DFT-r2SCAN gives Zr6CAs in R-3, no. 148 a density of 6.501 g cm⁻³, a ⟨dNN⟩ of 2.351 Å, a unit-cell edge length a of 8.596 Å, a c-axis lattice parameter of 7.595 Å and a mean distance d_avg of the 12 nearest atoms from the As site of 3.165 Å.
DFT-r2SCAN gives Ni3Rh5 in Cmmm, no. 65 a density of 11.17 g cm⁻³, a ⟨dNN⟩ of 2.601 Å, a unit-cell edge length a of 7.390 Å, a unit-cell edge length b of 7.485 Å, a c-axis lattice parameter of 3.711 Å and a mean distance d_avg of the 12 nearest atoms from the Rh site of 2.631 Å.
DFT-r2SCAN gives Y3C2 in R-3m, no. 166 a density of 4.496 g cm⁻³, a ⟨dNN⟩ of 2.434 Å, a unit-cell edge length a of 3.631 Å, a c-axis lattice parameter of 28.22 Å and a mean distance d_avg of the 6 nearest atoms from the C site of 2.510 Å.
DFT-r2SCAN gives Al4Ag5 in I4/mmm, no. 139 a density of 7.288 g cm⁻³, a ⟨dNN⟩ of 2.792 Å, a unit-cell edge length a of 8.719 Å, a c-axis lattice parameter of 3.880 Å and a minimum pair distance r_min around Ag sites of 2.789 Å.
DFT-r2SCAN gives InSbS2 in C2/m, no. 12 a density of 4.659 g cm⁻³, a ⟨dNN⟩ of 2.541 Å, a unit-cell edge length a of 16.68 Å, a unit-cell edge length b of 3.958 Å, a c-axis lattice parameter of 6.503 Å and an angle β between the conventional lattice vectors a and c of 93.16 degrees.
DFT-HSE06 predicts that AlSc4YN6 in P3m1, no. 156 has a density of 4.648 g cm⁻³, a ⟨dNN⟩ of 2.228 Å, a unit-cell edge length a of 3.179 Å, a c-axis lattice parameter of 15.50 Å and a mean distance d_avg of the 6 nearest atoms from the Al site of 2.149 Å.
DFT-r2SCAN predicts that AlCuF6 in P3, no. 143 has a density of 3.927 g cm⁻³, a ⟨dNN⟩ of 1.822 Å, a unit-cell edge length a of 4.837 Å and a c-axis lattice parameter of 12.80 Å.
DFT-r2SCAN predicts that BeHgP in P6_3/mmc, no. 194 has a density of 7.423 g cm⁻³, a ⟨dNN⟩ of 2.455 Å, a unit-cell edge length a of 3.660 Å, a c-axis lattice parameter of 9.279 Å and a mean distance d_avg of the 12 nearest atoms from the Hg site of 3.138 Å.
DFT-r2SCAN gives Pb3GeTeSSe2 in C2/m, no. 12 a density of 7.467 g cm⁻³, a ⟨dNN⟩ of 2.963 Å, a unit-cell edge length a of 28.59 Å, a unit-cell edge length b of 4.291 Å, a c-axis lattice parameter of 7.370 Å and an angle β between the conventional lattice vectors a and c of 95.42 degrees.
DFT-r2SCAN predicts that La3RuSn in Fmmm has a density of 7.457 g cm⁻³, a ⟨dNN⟩ of 2.972 Å, a unit-cell edge length a of 6.931 Å, a unit-cell edge length b of 10.02 Å, a c-axis lattice parameter of 16.32 Å and an average Sn-site bond length (first coordination sphere) of 2.859 Å.
DFT-r2SCAN gives Pt2NbW in Cmmm, no. 65 a density of 17.61 g cm⁻³, a ⟨dNN⟩ of 2.760 Å, a unit-cell edge length a of 5.532 Å, a unit-cell edge length b of 8.239 Å, a c-axis lattice parameter of 2.760 Å and a mean distance d_avg of the 12 nearest atoms from the Nb site of 2.813 Å.
rVV10 gives C26H26Br2N2Se3 in P-1 a density of 1.985 g cm⁻³, a ⟨dNN⟩ of 1.219 Å, a unit-cell edge length a of 8.725 Å, a unit-cell edge length b of 12.88 Å, a c-axis lattice parameter of 13.02 Å and a mean distance d_avg of the 2 nearest atoms from the Se site of 1.876 Å.
DFT-r2SCAN predicts that TaLa2SrO6 in R-3, no. 148 has a density of 6.941 g cm⁻³, a ⟨dNN⟩ of 2.155 Å, a unit-cell edge length a of 6.167 Å, a c-axis lattice parameter of 14.00 Å and a mean distance d_avg of the 6 nearest atoms from the Ta site of 2.041 Å.
DFT-PBEsol predicts that ScIn4 in P21/m has a density of 7.350 g cm⁻³, a ⟨dNN⟩ of 3.091 Å, a unit-cell edge length a of 4.359 Å, a unit-cell edge length b of 4.404 Å, a c-axis lattice parameter of 12.02 Å and an angle β between the conventional lattice vectors a and c of 99.25 degrees.
DFT-r2SCAN predicts that GaMg2Zr in I4/mmm, no. 139 has a density of 4.242 g cm⁻³, a ⟨dNN⟩ of 2.851 Å, a unit-cell edge length a of 4.032 Å, a c-axis lattice parameter of 10.09 Å and a mean distance d_avg of the 12 nearest atoms from the Mg site of 3.103 Å.
DFT-PBEsol gives Co2Fe3Pd2 in Imm2, no. 44 a density of 9.682 g cm⁻³, a ⟨dNN⟩ of 2.482 Å, a unit-cell edge length a of 2.630 Å, a unit-cell edge length b of 3.451 Å, a c-axis lattice parameter of 18.83 Å and a mean distance d_avg of the 8 nearest atoms from the Pd site of 2.604 Å.
DFT-r2SCAN gives Ga3PAs2 in Immm a density of 5.933 g cm⁻³, a ⟨dNN⟩ of 2.589 Å, a unit-cell edge length a of 3.682 Å, a unit-cell edge length b of 5.269 Å, a c-axis lattice parameter of 11.25 Å and a mean distance d_avg of the 6 nearest atoms from the Ga site of 2.631 Å.
r2SCAN+rVV10 predicts that ordered SnS0.75Se0.25 in Amm2, no. 38 has a density of 5.482 g cm⁻³, a ⟨dNN⟩ of 2.607 Å, a unit-cell edge length a of 8.226 Å, a unit-cell edge length b of 4.115 Å, a c-axis lattice parameter of 11.63 Å and a mean distance d_avg of the 5 nearest atoms from the Sn site of 2.860 Å.
DFT-PBEsol predicts that VMnWReTa4 in Pmm2, no. 25 has a density of 16.11 g cm⁻³, a ⟨dNN⟩ of 2.676 Å, a unit-cell edge length a of 3.138 Å, a unit-cell edge length b of 13.34 Å, a c-axis lattice parameter of 8.861 Å and a mean distance d_avg of the 8 nearest atoms from the V site of 2.725 Å.
DFT-r2SCAN predicts that Hg6S2SeTe3 in P3m1, no. 156 has a density of 7.617 g cm⁻³, a ⟨dNN⟩ of 2.670 Å, a unit-cell edge length a of 4.454 Å and a mean distance d_avg of the 4 nearest atoms from the Hg site of 2.737 Å.
DFT-r2SCAN predicts that YGeTeO6 in P312 has a density of 5.665 g cm⁻³, a ⟨dNN⟩ of 1.969 Å, a unit-cell edge length a of 5.175 Å, a c-axis lattice parameter of 4.868 Å and a mean distance d_avg of the 6 nearest atoms from the Y site of 2.309 Å.
DFT-PBEsol predicts that Al2CoPt2MnTi2 in P-4m2, no. 115 has a density of 10.06 g cm⁻³, a ⟨dNN⟩ of 2.592 Å, a unit-cell edge length a of 4.228 Å, a c-axis lattice parameter of 6.037 Å and a mean distance d_avg of the 8 nearest atoms from the Pt site of 2.598 Å.
DFT-r2SCAN predicts that NbY3O7 in Pnma, no. 62 has a density of 5.380 g cm⁻³, a ⟨dNN⟩ of 2.089 Å, a unit-cell edge length a of 7.391 Å, a unit-cell edge length b of 10.53 Å, a c-axis lattice parameter of 7.481 Å and an average Y-site bond length (first coordination sphere) of 2.343 Å.
DFT-PBEsol predicts that TiTaCr2C4 in R-3m has a density of 8.498 g cm⁻³, a ⟨dNN⟩ of 2.079 Å, a unit-cell edge length a of 2.994 Å, a c-axis lattice parameter of 28.75 Å and a mean distance d_avg of the 6 nearest atoms from the Ti site of 2.129 Å.